First-principles data

| Compound | Symmetry | System | Functional | Remark | Surface energy σ [J/m^2] |
|---|---|---|---|---|---|
| CsCe2As3(0001) | P-3m1, #164 | alternative slab cut | r2SCAN+rVV10 | may be polar | 0.87 |
| Ti2IrCuSn2(102) | I-42d, #122 | - | DFT-r2SCAN | - | 1.86 |
| YCo2B2(001) | I4/mmm, #139 | alternative slab cut, spin polarization off | DFT-r2SCAN | - | 2.11 |
| CsBa2Au3 | Cmcm | (010) surface | DFT-PBE | - | 0.04 |
| AcNiGe2(001) | Pmmn, #59 | without spin polarization | DFT-r2SCAN | - | 1.03 |
| IrPS(001) | P21/c, #14 | - | DFT-r2SCAN | - | 1.43 |
| Pd2B(211) | I4/mcm, #140 | - | DFT-PBE | perhaps lowered by a distortion | 1.03 |
| BaThRu4B4 | F222 | (110) surface | DFT-r2SCAN | - | 1.51 |
| CePH(10-10) | P63/mmc, #194 | - | r2SCAN+rVV10 | - | 1.22 |
| MgRh3H4(211) | Pm-3m, #221 | - | r2SCAN+rVV10 | - | 1.45 |
| RbKPtGe(10-10) | P3m1, #156 | - | r2SCAN+rVV10 | - | 0.30 |
| ThPd(210) | Pnma, #62 | - | r2SCAN+rVV10 | - | 1.34 |
| La2Cu3As3(10-12) | P6322, #182 | - | DFT-r2SCAN | - | 0.80 |
| Ca3Au2Si2 | Imm2 | (001) surface | DFT-r2SCAN | - | 0.57 |
| CaNiAl4Si2(10-11) | P-3m1, #164 | without spin polarization | DFT-r2SCAN | - | 1.25 |
| Hf2Ge3Te(010) | Cmcm, #63 | - | r2SCAN+rVV10 | - | 0.22 |
| ZrIr | Pm-3m | (211) surface | DFT-r2SCAN | perhaps lowered by a distortion | 1.45 |
| Lu5Ir3(10-10) | P63/mcm, #193 | - | DFT-r2SCAN | - | 1.40 |
| CaZnSi(10-12) | P63/mmc, #194 | - | DFT-r2SCAN | - | 1.05 |
| InOF(011) | Fddd, #70 | - | DFT-r2SCAN | - | 0.91 |
| CsIr2As2(001) | I4/mmm, #139 | alternative slab cut | DFT-r2SCAN | - | 0.53 |
| CsBePS4(100) | I-4, #82 | - | r2SCAN+rVV10 | - | 0.20 |
| BaAu(20-21) | P-6m2, #187 | - | DFT-PBE | - | 0.29 |
| Zr2Ga3 | Fdd2 | (100) surface | DFT-r2SCAN | - | 1.64 |